Calculated properties

Formula & Symmetry & Case & Theory & μ$_n$ (photodiode) [cm2/V·s] & Photodiode hole mobility μ$_h$ [cm2/V·s] \\
\hline
ZrGe$_2$N$_4$ & R-3m, rhombohedral & wavelength: 355, thickness: 2000, diameter: 50, bias: 3, gap: HSE06, bands: semilocal & AMSET (on r2SCAN's bands) & 314.1 & 53.4 \\
Al$_2$GaTlAs$_4$ & Pmn2$_1$, orthorhombic & - & AMSET (on r2SCAN's bands) & 468.3 & 162.5 \\
Bi$_6$Mg$_5$CaBa$_3$ & P31m, trigonal & wavelength: 980, thickness: 1000, diameter: 20, bias: 1, gap: G0W0, bands: hse06 & AMSET (on HSE06's bands) & 1335.8 & 81.4 \\
Bi$_2$O$_3$ & P-42$_1$c, tetragonal & wavelength: 355, thickness: 2000, diameter: 50, bias: 3, gap: HSE06, bands: semilocal & AMSET (on r2SCAN's bands) & 51.4 & 1.5 \\